Calculations on the (11-20) surface of Hf2IrAl3 (space group P63/mmc) with r2SCAN meta-GGA yield a WF of 4.06 eV.

With r2SCAN meta-GGA, we obtain for a (103)-oriented surface of GeIn2Te3 (space group #71) a WF of 4.41 eV.

Calculations on the (001) surface of Sc4AlP5 (space group I4/m) with r2SCAN meta-GGA yield a WF of 4.33 eV.

With r2SCAN meta-GGA, we obtain for a (201)-oriented surface of Al4Co3Pt (space group #123) a WF of 4.91 eV.

Calculations on a (10-11)-oriented surface of Al6Cu3Y2Zn8 (space group #166) with r2SCAN meta-GGA yield a WF of 4.19 eV.

Calculations on a (213)-oriented surface of MoV2 (space group #139) with r2SCAN meta-GGA yield a WF of 3.99 eV.

With r2SCAN meta-GGA, we obtain for a (051)-oriented surface of Pt2Mo-type MoNi2 (space group #71) (NSP calculation) a WF of 4.88 eV.

Calculations on the (101) surface of Sr2BiF2 (space group I4/mmm) with r2SCAN+rVV10 yield a WF of 3.54 eV.

With r2SCAN meta-GGA, we obtain for a (11-20)-oriented surface of Be3FeMo2Ta6 (space group #164) a WF of 4.58 eV.

Calculations on a (11-20)-oriented surface of B3W (space group #164) with r2SCAN meta-GGA yield a WF of 4.83 eV.

Calculations on a (001)-oriented surface of O12Sr4Ta3V (space group #128) with r2SCAN meta-GGA yield a WF of 2.58 eV.

With r2SCAN+rVV10, we obtain for a (100)-oriented surface of B3CaLi2 (space group #63) a WF of 3.15 eV.

With r2SCAN+rVV10, we obtain for a (011)-oriented surface of NTa3 (space group #71) a WF of 4.18 eV.

Calculations on a (0001)-oriented surface of Cl2N6Zr7 (space group #164) with r2SCAN meta-GGA yield a WF of 3.97 eV.

Calculations on a (40-41)-oriented surface of Fe3Ni (space group #166) with r2SCAN meta-GGA yield a WF of 3.95 eV.

Calculations on the (051) surface of TaPd2 (space group Immm) with r2SCAN+rVV10 yield a WF of 4.72 eV.

Calculations on a (-111)-oriented surface of CuFS (space group #2) with r2SCAN meta-GGA yield a WF of 5.45 eV.

Calculations on a (10-12)-oriented surface of C3GeTa4 (space group #194) with r2SCAN+rVV10 yield a WF of 3.90 eV.

Calculations on a (10-10)-oriented surface of As3CV4 (space group #194) with r2SCAN meta-GGA yield a WF of 4.68 eV.

With r2SCAN meta-GGA, we obtain for the (12-32) surface of ZrNb6 (space group R-3) a WF of 3.64 eV.

Calculations on a (211)-oriented surface of Ca7Pd8Y (space group #221) with r2SCAN meta-GGA yield a WF of 2.87 eV.

With r2SCAN meta-GGA, we obtain for the (211) surface of PtBe2Al (space group Fm-3m) a WF of 4.68 eV.

Calculations on a (100)-oriented surface of AlCu2LiS4 (space group #82) with r2SCAN meta-GGA yield a WF of 5.17 eV.

With DFT (PBEsol), we obtain for a (01-11)-oriented surface of Be3Ni2Si (space group #164) (NSP calculation) a WF of 4.60 eV.

With DFT (PBEsol), we obtain for a (013)-oriented surface of N12Sc7Ti4 (space group #2) a WF of 3.22 eV.

Calculations on a (102)-oriented surface of Ga4Sb3Sn (space group #121) with r2SCAN meta-GGA yield a WF of 4.69 eV.

With r2SCAN meta-GGA, we obtain for a (210)-oriented surface of GaMg2 (space group #62) a WF of 3.81 eV.

With r2SCAN+D4, we obtain for the (10-17) surface of Hf2C (space group R-3m) a WF of 3.50 eV.

Calculations on the (107) surface of Re2Al (space group I4/mmm) with r2SCAN meta-GGA yield a WF of 4.27 eV.

Calculations on the (104) surface of Pd4ZnAl3 (space group P4/mmm) with r2SCAN meta-GGA yield a WF of 4.82 eV.

With r2SCAN meta-GGA, we obtain for a (11-22)-oriented surface of CHf6N (space group #163) a WF of 4.01 eV.

With r2SCAN meta-GGA, we obtain for a (20-21)-oriented surface of PdPtSi (space group #189) a WF of 5.00 eV.